Calculated properties

According to DFT-r2SCAN, the (01-12) face of α-silver gallium oxide (No. 166) (O-terminated, with AgGa beneath, from the bulk band edges) has an IP of 5.74 eV.
According to r2SCAN+rVV10, the (010) face of protactinium pentachloride (No. 15) (Cl-terminated, with 2 Cl beneath, from the bulk band edges) has an IP of 8.39 eV.
At the DFT-HSE06 level, the (001) surface of Y5GaS9 (P-1) (ending in 2 S over Y, from the bulk band edges) shows an IP of 6.74 eV.
At the DFT-HSE06 level, the (100) face of Rb2ZrMo3O12 (No. 15) (O-terminated, with O and Rb beneath, from the bulk band edges) shows an IP of 8.16 eV.
According to DFT-r2SCAN, the (10-12) face of calcium magnesium nitride (No. 164) (N-terminated, with Mg beneath, from the bulk band edges) has an IP of 3.98 eV.
According to DFT-r2SCAN, the (001) face of Sr6Mg7H26 (No. 12) (Sr-terminated, with 2 H beneath, from the bulk band edges) has an IP of 4.76 eV.
At the DFT-HSE06 level, the (10-10) surface of hexagonal FeInO3 (P63/mmc) (ending in FeO2 over In2O2, from the bulk band edges) shows an IP of 6.50 eV.
According to DFT-HSE06, the (011) face of Na3GeTe3 (No. 14) (Na-terminated, with Na beneath, from the bulk band edges) has an IP of 4.48 eV.
According to DFT-HSE06, the (2-1-16) surface of Si5O(PO4)6 (R-3) (ending in O (out of 3 O) over 2 O, SiO, 2 O (out of 3 O) and O, from the bulk band edges) has an IP of 11.44 eV.
According to DFT-HSE06, the (121) face of YCrS3 (No. 62) (terminated by 3 S, with S beneath, from the bulk band edges) has an IP of 6.60 eV.
According to DFT-HSE06, the (10-10) surface of Sr5(PO4)3F (P63/m) (ending in Sr over O, from the bulk band edges) has an IP of 6.87 eV.
According to DFT-HSE06, the (001) face of BaP2 (No. 14) (P-terminated, with Ba and P beneath, from the bulk band edges) has an IP of 3.89 eV.